Computed values

Formula & Space group & Method & Average volume per atom [A^3/atom] \\
\hline
Ni$_{3}$Pt & P6$_{3}$/mmc, hexagonal & PET-OMat-S (machine-learned potential) & 12.1 \\